DFT results

SevenNet-0 (machine-learned potential) gives Ti₄Mo(100) surface (No. 11) (8.9 Å film) (remark: doubtful) a surface formation energy of 2.03 J/m^2.